HSEsol run on Ca2MgPt2 (space group Immm), (100) surface, 6.4 Å film finished: calculated band gap Eg = 0.00 eV
PBEsol run on Y2V2O7 (space group Fd-3m), In substituting for V, 1 in 8 finished: ΔE_sub = 2.43 eV
r²SCAN+D3(BJ)-ATM run on MgVO3 (magnesium vanadium oxide) (space group Cmcm), Cl incorporated on the O sublattice (2-fold site), 1 of 18 replaced finished: calculated energy gap between occupied and unoccupied states = 1.137 eV
HSE06 run on ordered Zr0.75Ti0.25S2, 2D slab finished: CBM depth below vacuum = 5.36 eV
HSE06 run on BaPtBiO6 (barium platinum bismuth oxide) (space group P312), neutral native Pt interstitial, 27-atom supercell, referenced to the pure elements (remark: doubtful: it includes the strain energy of another functional's geometry) finished: E_f = -3.48 eV
HSE06 run on Hg4SiGe3S4 (space group Cm) (remark: doubtful: it includes the strain energy of another functional's geometry) finished: energy of mixing ΔE_mix (reference states: HgGeS and HgSiS, both in space group Pmn21) = 1.527 meV per atom
PET-MAD-S 1.6 (machine-learned potential) run on Pd-Cu-In-Sn compound Pd6Cu6InSn2 (space group C2/m) finished: bulk modulus = 125 GPa
PET-OMat-S (machine-learned potential) run on Mg-Zr-In compound MgZr2In (space group I4/mmm) finished: heat of formation = -0.18 eV atom⁻¹
PBEsol run on ordered Si0.5Ge0.2Sn0.3 (space group Imm2), As incorporated on the Ge sublattice (next to 4 Sn), 1 of 6 replaced finished: density of states within about 0.4 eV of the Fermi energy = 0.197 states/eV per atom
rev-vdW-DF2 run on ScHfIrCu (space group F-43m) finished: density of states within about 0.2 eV of the Fermi energy = 0.702 states/eV per atom, average Fermi velocity = 3.903 10⁵ m/s
LDA run on Sc-Fe-Pd compound Sc2FePd (space group P4/mmm) finished: calculated band gap Eg = 0.00 eV
r²SCAN run on PtSeTe (space group P3m1), neutral Te vacancy (site 1 of 5), 45-atom cell, from the pure elements (remark: doubtful: it includes the strain energy of another functional's geometry) finished: E_f = 1.54 eV
SOGGA run on Zr6N7Br (space group R3), middle pair (remark: doubtful: the cells may differ in a second way, such as a distortion that only some of them made, so their differences needn't come from the stated change) finished: pair interaction energy (negative = attractive) = -2.556 eV
PET-OMAD-S (machine-learned potential) run on InGa5N3PAs2 (space group Cm) finished: polycrystalline longitudinal elastic wave velocity vl = 4.992 km s⁻¹, shear sound speed (polycrystalline) = 2.520 km s⁻¹, Debye temperature (elastic) = 327.2 K
vdW-DF-cx run on lonsdaleite Ge (remark: doubtful: the k-points may have missed a band edge, or a crossing of bands) finished: calculated energy gap between occupied and unoccupied states = 0.102 eV
r²SCAN run on Li2TiTeO6 (space group R3), Pb incorporated on the Li sublattice (3-fold site), 1 of 8 replaced finished: a = 5.201 Å, c-axis length = 13.45 Å, average of the 3 shortest interatomic distances from the doping site = 2.319 Å, relative change in volume per atom = 6.689 %
HSE06 run on Cs3Rb2AuBiSb (space group R3m) finished: V/N = 45.1 Å³/atom
HISS run on Ti-Ru-Fe compound Ti6RuFe, (100)-oriented slab, approximately 11 Å in thickness, {110}-oriented in the parent tetragonal frame, nickel in place of the outermost iron finished: density of states within about 0.2 eV of the Fermi energy = 0.724 states/eV per atom
r²SCAN+rVV10 run on Mn-Ir-Pt-Sn compound Mn2IrPtSn2 (space group P-4m2) (remark: doubtful) finished: energy of mixing ΔE_mix (reference states: MnPtSn and MnIrSn, both in space group F-43m) = 4.068 meV per atom
r²SCAN run on Sc2V3O8 (space group C2/m), (100) surface, 14.9 Å film finished: CBM depth below vacuum = 1.38 eV
r²SCAN run on MgSO4 (space group F-43m) finished: 50th-percentile optical transition energy = 13.86 eV
r²SCAN run on NiAs-type NiPo(10-10) surface, film 14.4 angstroms in thickness finished: density of states within about 0.2 eV of the Fermi energy = 0.639 states/eV per atom
LC-ωPBE run on CuTa2O6 (copper tantalum oxide) (space group Immm) (remark: doubtful) finished: calculated largest gap near EF = 8.043 eV; vs measured: CuTa2O6 (phase not stated): band gap 2.4 eV (approximate)
TM run on Ti-Ag-Cu-Al compound TiAgCuAl (space group P4mm), (110) slab, film 6.0 angstroms in thickness finished: density of states within about 0.2 eV of the Fermi energy = 0.901 states/eV per atom